Relaxed structures from a DFT study of the aqueous cleavage of the Ti-O bond of TiF3-OSi(OH)3 (a cluster model of a silicate of Ti) by acid hydrolysis with H3O⁺; 3 further explicit waters, hydrolysis

They can include metastable forms and fragments. Learned potentials proposed many of the starting structures.

The reactants' complex (3 F, 12 H, 8 O, 1 Si and 1 Ti atoms, charge +1, singlet), relaxed in B3LYP-D4 in a continuum of water:
25
pbc="F F F"
O -1.94 0.868 -0.171
Si -0.676 1.825 0.233
O -1.088 3.198 0.997
O 0.073 2.254 -1.156
O 0.272 0.886 1.166
Ti 1.402 -0.261 1.917
F 1.274 -0.364 3.709
F 2.148 -1.407 0.698
F 2.904 0.742 1.978
O 0.775 0.278 -2.962
O 0.764 -1.811 -1.575
O -0.063 -1.8 2.018
O -1.448 -1.814 -0.271
H -2.668 1.227 -0.703
H -1.436 3.171 1.902
H 0.73 2.969 -1.153
H 0.799 -0.932 -2.157
H 1.65 0.475 -3.334
H 0.557 1.037 -2.37
H -0.158 -1.856 -1.134
H 1.403 -1.708 -0.829
H -0.631 -1.909 1.205
H -0.668 -1.771 2.778
H -1.797 -0.889 -0.29
H -2.181 -2.409 -0.495

The products' complex (3 F, 12 H, 8 O, 1 Si and 1 Ti atoms, charge +1, singlet), relaxed in B3LYP-D4 in a continuum of water:
25
pbc="F F F"
O -1.048 -0.916 2.003
Si -1.522 -1.392 0.507
O -2.127 -0.055 -0.225
O -0.193 -1.78 -0.36
O -2.576 -2.61 0.698
Ti 1.651 1.83 0.324
F 2.993 1.862 1.514
F 2.656 2 -1.147
F 1.106 3.526 0.488
O 1.907 -0.248 0.404
O 0.294 -0.648 -2.758
O 0.113 1.362 -0.988
O 0.241 1.459 1.848
H -0.802 -1.557 2.688
H -2.955 0.345 0.084
H -0.115 -1.519 -1.315
H -0.769 1.089 -0.639
H 1.186 -0.883 0.146
H 2.386 -0.635 1.155
H -0.357 -0.637 -3.478
H 1.136 -0.902 -3.17
H -2.881 -3.127 -0.063
H 0.29 0.732 -1.739
H -0.182 0.572 1.995
H -0.434 2.133 2.029

The products' complex (3 F, 12 H, 8 O, 1 Si and 1 Ti atoms, charge +1, singlet), relaxed in B3LYP-D4 in a continuum of water:
25
pbc="F F F"
O -2.263 -3.229 -0.129
Si -1.332 -1.912 -0.336
O -1.129 -1.669 -1.925
O -2.022 -0.652 0.46
O 0.103 -2.001 0.472
Ti 1.028 1.999 1.335
F 1.596 1.91 3.035
F 2.575 2.557 0.619
F 0.196 3.584 1.43
O 0.058 1.822 -0.486
O 0.787 0.192 -2.428
O 1.713 0.094 0.842
O -0.622 0.941 2.038
H -2.225 -3.954 -0.772
H -0.439 -1.015 -2.203
H -2.87 -0.288 0.162
H 1.103 -0.688 0.726
H -0.444 2.561 -0.864
H 0.353 1.217 -1.23
H 1.686 -0.158 -2.309
H 0.787 0.609 -3.306
H 0.665 -2.782 0.348
H 2.428 0.007 0.19
H -1.174 0.364 1.436
H -0.559 0.493 2.897

The reactants' complex (3 F, 12 H, 8 O, 1 Si and 1 Ti atoms, charge +1, singlet), relaxed in B3LYP-D4 in a continuum of water:
25
pbc="F F F"
O -0.146 1.854 -1.839
Si -1.071 1.955 -0.475
O -2.496 1.25 -0.819
O -1.37 3.49 -0.024
O -0.211 1.153 0.642
Ti 0.732 0.002 1.66
F -0.397 -0.189 3.074
F 1.974 -0.535 0.35
F 1.844 1.196 2.435
O 1.814 -1.592 2.759
O 1.243 -0.327 -2.113
O -0.384 -1.675 0.895
O -0.705 -1.974 -1.808
H -0.422 2.306 -2.653
H -3.236 1.32 -0.196
H -0.649 4.042 0.317
H 1.76 -1.564 3.729
H 0.761 0.567 -2.098
H 2.753 -1.716 2.544
H 0.496 -1.027 -2.109
H 1.668 -0.413 -1.209
H -0.516 -1.797 -0.079
H -1.247 -1.827 1.313
H -1.552 -1.621 -2.131
H -0.64 -2.877 -2.163
